* CdO (Fm-3m): DFT-PBEsol density of electronic states g(E) within roughly 0.2 eV on either side of the Fermi level 0.230 states/eV per atom, mean Fermi speed 2.398 10⁵ m/s